Computed values

formula; symmetry; system; method; remark; electron affinity [eV]
trigonal RbNaTeBr6; P312; (11-20)-oriented surface, 14.7 Å thick; r²SCAN; -; 4.7
U2O4BrCl; -; sheet; GGA-PBEsol; -; 5.6
TlInF3; I4/mmm; (100) surface, 8.6 Å film; DFT-LDA; -; 3.6
trigonal ScAlN2; P3m1; (11-20)-oriented surface, 8.3 Å thick; r²SCAN; -; 1.9
AcPtI; -; atomically thin sheet; GAM; -; 4.1
rhombohedral InSbO3; R3m; (11-20)-oriented surface, 11.9 Å thick; HSE12s; doubtful: the cells may differ in a second way, such as a distortion that only some of them made, so their differences needn't come from the stated change; 3.5
orthorhombic PbSnSe2; Cmmm; (001)-oriented surface, 15.1 Å thick; HSE; -; 3.6
tetragonal Ca5Se4Te; I4/m; (001)-oriented surface, 11.9 Å thick; HSE12+SOC; -; 2.1
Bi2Sb2S3Se3; -; atomically thin sheet; BEEF-vdW; doubtful; 4.7
stannite Ag2CdGeSe4; -; (100)-oriented surface, 11.7 Å thick; r²SCAN; -; 5.0
orthorhombic LiSrAs; Pnma; (010)-oriented surface, 6.7 Å thick; r²SCAN+rVV10; -; 2.0
tetragonal CsTl2NbTe4; I-42m; (100)-oriented surface, 16.4 Å thick; HISS; -; 3.7
orthorhombic BaMgO2; Pnma; (010)-oriented surface, 8.7 Å thick; r²SCAN; -; 1.2
monoclinic Zr2NiS4; Cm; (010)-oriented surface, 9.1 Å thick; HSE; -; 4.3
trigonal Cs2SiH6; P-3m1; (11-20)-oriented surface, 5.7 Å thick; GGA-PBEsol; -; 1.8
hexagonal ZnMoN2; P6_3mc; (11-20)-oriented surface, 7.2 Å thick; HSE; -; 3.6
monoclinic WMo4S4Se6; Cm; atomically thin sheet, number of layers: 1; r²SCAN+D3(BJ); doubtful; 4.2
triclinic Y6NiBr10; P-1; (001)-oriented surface, 8.3 Å thick; DFT-LDA; -; 3.7
orthorhombic ZnAlNO; Pca2_1; (100)-oriented surface, 8.2 Å thick; r²SCAN; -; 3.5
monoclinic Pb3SSeTe; C2/m; (100)-oriented surface, 13.0 Å thick; r²SCAN+rVV10; -; 3.7
monoclinic Ba2CaUO6; P2_1/c; (010)-oriented surface, 12.2 Å thick; DFT-LDA; -; 3.6
strontium hexafluorotitanate (SrTiF6); -; (110) slab, approximately 9 Å thick, indexed in the unit cell of the ordered structure; HISS; -; 4.2
rhombohedral Cs4ZnAs2; R-3m; (11-20)-oriented surface, 9.2 Å thick; HISS+SOC; -; 1.9
monoclinic K2TiBr4I2; C2/m; (001)-oriented surface, 12.5 Å thick; rev-vdW-DF2; -; 4.9